The reaction Al* + 3 F* + Zn(C2H5)2(g) → Al vacancy + AlF2(C2H5)(g) + ZnF(C2H5)(g) at a top Al atom (originally bonded to 5 F) on (11-20) face of alpha-AlF3 (1.39 nm^2 surface supercell) was studied in HSE06-D3(BJ)//r²SCAN+rVV10 (remark: r2SCAN+rVV10 missed its lab check on which materials etch), where its overall reaction energy per atom removed equals 4.42 eV. Within HSE06-D3(BJ)//r²SCAN+rVV10, the reaction Hf* + 4 F* + 3 Si(CH3)3(OCH3)(g) → Hf vacancy + HfF(OCH3)3(g) + 3 SiF(CH3)3(g) at a top Hf atom (originally bonded to 6 F; already out on the surface, 6.3 Å from its lattice site) on surface-fluorinated monoclinic HfO2(-111) (F coverage: 18.3 atoms/nm²) (for a reconstructed variant of the surface, lateral cell area 1.31 nm²) (remark: r2SCAN+rVV10 missed its lab check on which materials etch; the surface has many rebuilt forms, and lower ones may exist; the surface is metastable, as it has a lower form) is found to have an overall reaction energy per atom removed of 2.12 eV. Within r²SCAN+rVV10, the reaction Sn* + 4 F* + en(g) → Sn vacancy + SnF4(en)(g) (en = ethylenediamine) at a top Sn atom (originally bonded to 6 F) on SnF4 (001) surface (1.65 nm^2 surface supercell) (remark: not checked against measurements) is found to have an overall reaction energy per atom removed of 2.08 eV. The etch reaction 1/2 Y2O3(s) + 3 HCl(g) + 2 CH3CN(g) → YCl3(CH3CN)2(g) + 1.5 H2O(g) of bulk solid Y2O3 (Ia-3) was studied in ωB97M-V//r²SCAN+rVV10 (remark: only r2SCAN+rVV10 has a lab check's verdict), where its overall reaction energy per atom removed equals -0.95 eV. The etch reaction ZnF2(s) + 2 Hacnac(g) → Zn(acnac)2(g) + 2 HF(g) (acnac = 4-iminopent-2-en-2-olate) of bulk solid ZnF2 (P42/mnm) was studied in RPBE//r²SCAN+rVV10 (remark: only r2SCAN+rVV10 has a lab check's verdict), where its overall reaction energy per atom removed equals 0.91 eV. The reaction Ga* + 3 F* + 3 HNMe2(g) → Ga vacancy + Ga(NMe2)3(g) + 3 HF(g) at a top Ga atom (originally bonded to 6 F) on GaF3 (01-12) facet at its site of sixfold coordination (2.01 nm^2 surface supercell) was studied in ωB97M-V//r²SCAN+rVV10 (remark: r2SCAN+rVV10 missed its lab check on which materials etch), where its overall reaction energy per atom removed equals 5.80 eV. Within HSE06-D3(BJ)//r²SCAN+rVV10, the etch reaction PbF2(s) + HBr(g) → PbFBr(g) + HF(g) of bulk solid PbF2 (Fm-3m) (remark: only r2SCAN+rVV10 has a lab check's verdict) is found to have an overall reaction energy per atom removed of 1.78 eV. Within ωB97M-V//r²SCAN+rVV10, the reaction Y* + 3 F* + 2 HBr(g) → Y vacancy + YFBr2(g) + 2 HF(g) at a top Y atom (originally bonded to 8 F) on YF3 (010) surface (1.66 nm^2 surface supercell) (remark: r2SCAN+rVV10 missed its lab check on which materials etch) is found to have an overall reaction energy per atom removed of 6.59 eV. The reaction Zr* + 4 F* + 2 SiI4(g) → ZrF2I2(g) + 2 SiFI3(g) at the added Zr atom (originally bonded to 6 F) on β-ZrF4(100) plus one ZrF4 formula unit (1.54 nm^2 surface supercell) was studied in r²SCAN+rVV10 (remark: this method missed its lab check on which materials etch), where its overall reaction energy per atom removed equals 1.50 eV. The etch reaction 1/2 Al2O3(s) + 3 HCl(g) + THF(g) → AlCl3(THF)(g) + 1.5 H2O(g) of bulk solid Al2O3 (R-3c) was studied in HSE06-D3(BJ)//r²SCAN+rVV10 (remark: only r2SCAN+rVV10 has a lab check's verdict), where its overall reaction energy per atom removed equals -0.03 eV. The reaction Ni* + 2 Cl* + 2 C2H6(g) → Ni(C2H5)2(g) + 2 HCl(g) at the added Ni atom (originally bonded to 4 Cl) on NiCl2(10-14) with an extra NiCl2 formula unit (1.44 nm^2 surface supercell) was studied in RPBE//r²SCAN+rVV10 (remark: r2SCAN+rVV10 missed its lab check on which materials etch; its electronic state is in doubt), where its overall reaction energy per atom removed equals 3.04 eV. The reaction Sn* + 4 F* + 2 Hacnac(g) → Sn vacancy + SnF2(acnac)2(g) + 2 HF(g) (acnac = 4-iminopent-2-en-2-olate) at a top Sn atom (originally bonded to 5 O and 1 F) on fluorinated rutile SnO2(110) (9.3 F/nm²) (1.29 nm^2 surface supercell) was studied in ωB97M-V//r²SCAN+rVV10 (remark: r2SCAN+rVV10 missed its lab check on which materials etch; sensitive to the slab's thickness), where its overall reaction energy per atom removed equals 4.87 eV. The reaction Hf* + 4 Cl* + 3 CF3COOH(g) → Hf vacancy + HfCl(CF3COO)3(g) + 3 HCl(g) at a top Hf atom (originally bonded to 4 O and 3 Cl) on chlorinated monoclinic HfO2(-111), with 9.2 Cl per nm² (1.31 nm² cell) was studied in HSE06-D3(BJ)//r²SCAN+rVV10 (remark: r2SCAN+rVV10 missed its lab check on which materials etch; includes the strain of a crowded layer; may include a rearrangement of the surface), where its overall reaction energy per atom removed equals 2.09 eV. Within rev-vdW-DF2//r²SCAN+rVV10, the reaction Sc* + 3 F* + HCOOH(g) → Sc vacancy + ScF2(HCOO)(g) + HF(g) at a top Sc atom (originally bonded to 6 F) on ScF3 (100) facet at its site of sixfold coordination (1.62 nm^2 surface supercell) (remark: r2SCAN+rVV10 missed its lab check on which materials etch; includes a rearrangement of the surface; the vacancy's form may be peculiar to r2SCAN+rVV10) is found to have an overall reaction energy per atom removed of 4.03 eV. Within rev-vdW-DF2//r²SCAN+rVV10, the reaction Cu* + HCl(g) + 2 PMe3(g) → Cu vacancy holding 1 H + CuCl(PMe3)2(g) at a top Cu atom (originally bonded to 1 O) on clean Cu2O(111) slab (1.24 nm^2 surface supercell) (remark: not checked against measurements; its electronic state is in doubt) is found to have an overall reaction energy per atom removed of -1.76 eV. The reaction Ga* + 3 F* + NH3(g) → Ga vacancy + GaF2(NH2)(g) + HF(g) at a top Ga atom (originally bonded to 3 F and 2 O) on fluorinated β-Ga2O3(010) with 11.6 F/nm² (1.37 nm^2 surface supercell) was studied in r²SCAN+rVV10 (remark: this method missed its lab check on which materials etch; the surface is metastable, as it has a lower form), where its overall reaction energy per atom removed equals 5.23 eV. The etch reaction CuBr(s) + 2 PMe3(g) → CuBr(PMe3)2(g) of bulk solid CuBr (F-43m) was studied in HSE06-D3(BJ)//r²SCAN+rVV10 (remark: only r2SCAN+rVV10 has a lab check's verdict), where its overall reaction energy per atom removed equals -0.59 eV. The reaction Cu* + Cl* + PEt3(g) → Cu vacancy + CuCl(PEt3)(g) at a top Cu atom (originally bonded to 3 Cl) on CuCl (110) surface (1.60 nm^2 surface supercell) was studied in ωB97M-V//r²SCAN+rVV10 (remark: not checked against measurements; the whole slab distorted, so it may not be the real surface), where its overall reaction energy per atom removed equals 0.43 eV. The etch reaction 1/2 La2O3(s) + 3 CH3COOH(g) → La(CH3COO)3(g) + 1.5 H2O(g) of bulk La2O3 (P-3m1) was studied in HSE06-D3(BJ)//r²SCAN+rVV10 (remark: only r2SCAN+rVV10 has a lab check's verdict), where its overall reaction energy per atom removed equals 0.29 eV. The etch reaction InF3(s) + 3 Htfac(g) → In(tfac)3(g) + 3 HF(g) (tfac = trifluoroacetylacetonate) of bulk solid InF3 (R-3c) was studied in HSE06-D3(BJ)//r²SCAN+rVV10 (remark: only r2SCAN+rVV10 has a lab check's verdict), where its overall reaction energy per atom removed equals 1.61 eV.